Relaxed structures from a DFT study of BeO (P63mc); wurtzite structure, in tension along [10-10]

They can include metastable forms, forms that only their symmetry keeps from distorting, and reference structures, such as a clean host or a free molecule. Many lattices were held, and may come from another functional.

The crystal (BeO), relaxed in r2SCAN with its tensile strain held at 1% and its other strains free:
{"group": "Cmc2_1", "cell": {"a": 2.688, "b": 4.713, "c": 4.37}, "sites": [["Be", "4a", 0, 0.3333, 0.0006], ["O", "4a", 0, 0.3343, 0.6224]]}

The crystal (BeO), relaxed in r2SCAN with its tensile strain held at 2.5% and its other strains free:
{"group": "Cmc2_1", "cell": {"a": 2.68, "b": 4.783, "c": 4.36}, "sites": [["Be", "4a", 0, 0.3333, 0.001], ["O", "4a", 0, 0.3355, 0.622]]}

The crystal (BeO), relaxed in r2SCAN with its tensile strain held at 5% and its other strains free:
{"group": "Cmc2_1", "cell": {"a": 2.669, "b": 4.9, "c": 4.343}, "sites": [["Be", "4a", 0, 0.3328, 0.0013], ["O", "4a", 0, 0.337, 0.6217]]}

The crystal (BeO), relaxed in r2SCAN with its tensile strain held at 7.5% and its other strains free:
{"group": "Cmc2_1", "cell": {"a": 2.661, "b": 5.016, "c": 4.324}, "sites": [["Be", "4a", 0, 0.3319, 0.0017], ["O", "4a", 0, 0.3381, 0.6213]]}

The crystal (BeO), relaxed in r2SCAN with its tensile strain held at 10% and its other strains free:
{"group": "Cmc2_1", "cell": {"a": 2.655, "b": 5.133, "c": 4.304}, "sites": [["Be", "4a", 0, 0.3301, 0.0019], ["O", "4a", 0, 0.3386, 0.6211]]}

The crystal (BeO), relaxed in r2SCAN with its tensile strain held at 15% and its other strains free:
{"group": "Cmc2_1", "cell": {"a": 2.651, "b": 5.366, "c": 4.295}, "sites": [["Be", "4a", 0, 0.3169, 0.9996], ["O", "4a", 0, 0.3341, 0.6234]]}

The crystal (BeO), relaxed in r2SCAN with its tensile strain held at 12.5% and its other strains free:
{"group": "Cmc2_1", "cell": {"a": 2.651, "b": 5.25, "c": 4.292}, "sites": [["Be", "4a", 0, 0.3258, 0.0014], ["O", "4a", 0, 0.3375, 0.6216]]}

The crystal (BeO), relaxed in r2SCAN with its tensile strain held at 13.2% and its other strains free:
{"group": "Cmc2_1", "cell": {"a": 2.651, "b": 5.282, "c": 4.29}, "sites": [["Be", "4a", 0, 0.1758, 0.5012], ["O", "4a", 0, 0.163, 0.1218]]}

The crystal (BeO), relaxed in r2SCAN with its tensile strain held at 14.1% and its other strains free:
{"group": "Cmc2_1", "cell": {"a": 2.65, "b": 5.324, "c": 4.29}, "sites": [["Be", "4a", 0, 0.3212, 0.0006], ["O", "4a", 0, 0.3358, 0.6224]]}

The crystal (BeO), relaxed in r2SCAN with its tensile strain held at 14.77% and its other strains free:
{"group": "Cmc2_1", "cell": {"a": 2.651, "b": 5.356, "c": 4.294}, "sites": [["Be", "4a", 0, 0.182, 0.4998], ["O", "4a", 0, 0.1657, 0.1232]]}

The crystal (BeO), relaxed in r2SCAN with its tensile strain held at 14.55% and its other strains free:
{"group": "Cmc2_1", "cell": {"a": 2.651, "b": 5.345, "c": 4.291}, "sites": [["Be", "4a", 0, 0.1804, 0.5002], ["O", "4a", 0, 0.1649, 0.1228]]}

The crystal (BeO), relaxed in PBEsol with its tensile strain held at 1% and its other strains free:
{"group": "Cmc2_1", "cell": {"a": 2.69, "b": 4.717, "c": 4.373}, "sites": [["Be", "4a", 0, 0.3335, 0.0006], ["O", "4a", 0, 0.3343, 0.6224]]}

The crystal (BeO), relaxed in PBEsol with its tensile strain held at 2.5% and its other strains free:
{"group": "Cmc2_1", "cell": {"a": 2.681, "b": 4.787, "c": 4.362}, "sites": [["Be", "4a", 0, 0.1664, 0.5011], ["O", "4a", 0, 0.1644, 0.1219]]}

The crystal (BeO), relaxed in PBEsol with its tensile strain held at 5% and its other strains free:
{"group": "Cmc2_1", "cell": {"a": 2.669, "b": 4.903, "c": 4.343}, "sites": [["Be", "4a", 0, 0.3335, 0.0017], ["O", "4a", 0, 0.3375, 0.6213]]}

The crystal (BeO), relaxed in PBEsol with its tensile strain held at 7.5% and its other strains free:
{"group": "Cmc2_1", "cell": {"a": 2.66, "b": 5.02, "c": 4.323}, "sites": [["Be", "4a", 0, 0.3328, 0.0023], ["O", "4a", 0, 0.3388, 0.6207]]}

The crystal (BeO), relaxed in PBEsol with its tensile strain held at 10% and its other strains free:
{"group": "Cmc2_1", "cell": {"a": 2.654, "b": 5.137, "c": 4.301}, "sites": [["Be", "4a", 0, 0.3318, 0.0028], ["O", "4a", 0, 0.3394, 0.6202]]}

The crystal (BeO), relaxed in PBEsol with its tensile strain held at 12.5% and its other strains free:
{"group": "Cmc2_1", "cell": {"a": 2.649, "b": 5.254, "c": 4.28}, "sites": [["Be", "4a", 0, 0.3298, 0.003], ["O", "4a", 0, 0.339, 0.62]]}

The crystal (BeO), relaxed in PBEsol with its tensile strain held at 17.5% and its other strains free:
{"group": "Cmc2_1", "cell": {"a": 2.654, "b": 5.487, "c": 4.29}, "sites": [["Be", "4a", 0, 0.1878, 0.4995], ["O", "4a", 0, 0.1674, 0.1235]]}

The crystal (BeO), relaxed in PBEsol with its tensile strain held at 16.25% and its other strains free:
{"group": "Cmc2_1", "cell": {"a": 2.65, "b": 5.429, "c": 4.268}, "sites": [["Be", "4a", 0, 0.3202, 0.0019], ["O", "4a", 0, 0.3366, 0.6211]]}

The crystal (BeO), relaxed in PBEsol with its tensile strain held at 15% and its other strains free:
{"group": "Cmc2_1", "cell": {"a": 2.649, "b": 5.37, "c": 4.272}, "sites": [["Be", "4a", 0, 0.1762, 0.5023], ["O", "4a", 0, 0.1621, 0.1207]]}

The crystal (BeO), relaxed in RPBE with its tensile strain held at 1% and its other strains free:
{"group": "Cmc2_1", "cell": {"a": 2.729, "b": 4.785, "c": 4.435}, "sites": [["Be", "4a", 0, 0.1667, 0.5007], ["O", "4a", 0, 0.1658, 0.1223]]}

The crystal (BeO), relaxed in RPBE with its tensile strain held at 2.5% and its other strains free:
{"group": "Cmc2_1", "cell": {"a": 2.721, "b": 4.856, "c": 4.425}, "sites": [["Be", "4a", 0, 0.1668, 0.501], ["O", "4a", 0, 0.1646, 0.122]]}

The crystal (BeO), relaxed in RPBE with its tensile strain held at 5% and its other strains free:
{"group": "Cmc2_1", "cell": {"a": 2.71, "b": 4.975, "c": 4.408}, "sites": [["Be", "4a", 0, 0.3326, 0.0014], ["O", "4a", 0, 0.337, 0.6216]]}

The crystal (BeO), relaxed in RPBE with its tensile strain held at 7.5% and its other strains free:
{"group": "Cmc2_1", "cell": {"a": 2.703, "b": 5.093, "c": 4.388}, "sites": [["Be", "4a", 0, 0.3312, 0.0016], ["O", "4a", 0, 0.338, 0.6214]]}

The crystal (BeO), relaxed in RPBE with its tensile strain held at 10% and its other strains free:
{"group": "Cmc2_1", "cell": {"a": 2.697, "b": 5.212, "c": 4.372}, "sites": [["Be", "4a", 0, 0.3285, 0.0015], ["O", "4a", 0, 0.3378, 0.6215]]}

The crystal (BeO), relaxed in RPBE with its tensile strain held at 15% and its other strains free:
{"group": "Cmc2_1", "cell": {"a": 2.745, "b": 5.449, "c": 4.631}, "sites": [["Be", "4a", 0, 0.251, 0.9805], ["O", "4a", 0, 0.2534, 0.6425]]}

The crystal (BeO), relaxed in RPBE with its tensile strain held at 13.75% and its other strains free:
{"group": "Cmc2_1", "cell": {"a": 2.694, "b": 5.389, "c": 4.367}, "sites": [["Be", "4a", 0, 0.3179, 0.9996], ["O", "4a", 0, 0.3338, 0.6234]]}

The crystal (BeO), relaxed in RPBE with its tensile strain held at 12.5% and its other strains free:
{"group": "Cmc2_1", "cell": {"a": 2.694, "b": 5.33, "c": 4.364}, "sites": [["Be", "4a", 0, 0.3228, 0.0006], ["O", "4a", 0, 0.336, 0.6224]]}
